DFT results

The neutral O_i defect in Ga7P3AsSb3 [#8] (42-atom simulation cell) was studied in PBEsol0, where its calculated widest gap near the Fermi level equals 0.600 eV and its calculated gap between filled and empty levels equals 0.600 eV.

Ba2S5O [#5] was studied in HSE, where its mean distance from S to its nearest neighbour equals 1.917 Å.

intermetallic Y6PdIn2 [#189] was studied in MS-B86bl, where its density of states within about 0.4 eV of the Fermi level equals 1.351 states/eV per atom.

Within r²SCAN+rVV10, the neutral Vac_Fe defect (site 6 of 6) in intermetallic Fe6CoPtNi4 [#8] (36-atom simulation cell) is found to have a density of states within about 0.4 eV of the Fermi level of 0.710 states/eV per atom, a spin polarisation near the Fermi level of -61.66 %, a net spin moment of the cell of 64.23 μB and a largest spin moment on one atom of 3.137 μB.

Within MACE-MPA-0 (machine-learned potential), the (111) surface plane of intermetallic VW [#227] (thickness t = 14.1 Å) is found to have a surface energy of 3.24 J/m2.

Within HSE, N substituting for C (next to 5 Hf and 1 Mo) in Hf3MoC4 [P-1] (1 in 16) is found to have a substitution energy of -1.74 eV.

Within DFT-LDA, the (001) surface plane of Tl2CO3 [#12] (thickness t = 12.8 Å) (remark: doubtful: it includes the strain energy of another functional's geometry) is found to have a surface energy of 0.19 J/m2.

The Zn_Ga defect in strontium gallium arsenide Sr3Ga2As4 [#12] (1 in every 6 substituted) was studied in AM05 (remark: doubtful: it includes the strain energy of another functional's geometry), where its substitution energy equals 0.22 eV.

Within GGA-PBEsol, Zn substituting for Ag (5-fold site) in Ag2S2O7 [P-1] (1 in 8) is found to have a mean distance from the doped site to its 5 nearest neighbours of 2.064 Å and a change in volume per atom of 4.735 %.

The neutral Vac_Sn defect in intermetallic Y5Ni2Sn [#69] (32-atom simulation cell) was studied in r²SCAN, where its density of states within about 0.4 eV of the Fermi level equals 0.966 states/eV per atom.

Within MACE-MPA-0 (machine-learned potential), Cu2SiSeTe2 [#36] is found to have a volume of 24.9 Å³/atom.

The (010) surface plane of potassium titanium oxide K2Ti2O5 [#12] (thickness t = 5.7 Å) was studied in HSE, where its mean distance to the nearest neighbour equals 1.973 Å, its distance between the film's outermost nuclei equals 4.715 Å and its shortest distance between two atoms equals 1.687 Å.

AlGaNb2O8 [Cm] was studied in HSE06+BSE, where its binding energy of the lowest direct exciton equals 1.094 eV, its energy of the lowest bright exciton equals 4.664 eV and its refractive index at 589 nm with excitons equals 2.111.

The (010) surface of ZrTi4Ir [C2/m] (4.5 Å film) was studied in r²SCAN, where its work function equals 4.10 eV.

The (010) surface plane of intermetallic Co3Pt3Ni2 [#71] (thickness t = 9.3 Å) was studied in r²SCAN (remark: doubtful: it includes the strain energy of another functional's geometry), where its surface energy equals 2.15 J/m2.

Within r²SCAN, the (100) surface plane of Pb5SSe2Te2 [#44] (thickness t = 8.8 Å) is found to have a mean distance to the nearest neighbour of 2.873 Å, a distance between the film's outermost nuclei of 7.025 Å and a shortest distance between two atoms of 2.704 Å.

Within HSE, the (10-10) surface of CdSnCl6 [R-3] (9.0 Å film) is found to have a calculated band gap of 2.80 eV.

Within r²SCAN+D3(BJ)-ATM, the In_Pt defect in calcium copper platinum oxide Ca7CuPt2O12 [#5] (1 in every 4 substituted) is found to have a net spin moment of the cell of 1 μB and a largest spin moment on one atom of 0.618 μB.

Within GGA-PBEsol, the (11-20) surface of SnZrBr6 [R-3] (13.6 Å film) (remark: doubtful: the cells may differ in a second way, such as a distortion that only some of them made, so their differences needn't come from the stated change) is found to have a surface energy of 0.14 J/m2.

Within vdW-DF2, Cd substituting for Ag in Ag2ZnSnS4 [I-42m] (1 in 8) (remark: doubtful: it includes the strain energy of another functional's geometry) is found to have a substitution energy of -0.75 eV.

The (110) surface of Rb2Te5 [C2/m] (20.2 Å film) was studied in r²SCAN, where its surface energy equals 0.14 J/m2.

Within r²SCAN+rVV10, Sn substituting for Ge in Cu2ZnGeTe4 [I-42m] (1 in 4) is found to have a substitution energy of -0.32 eV.

A sheet of 2H-VSe2 [P63/mmc] (1 layer) was studied in DFT-LDA, where its electron affinity equals 5.78 eV.

intermetallic RuIn2 [#123] was studied in vdW-DF3-opt2, where its density of states within about 0.4 eV of the Fermi level equals 0.483 states/eV per atom.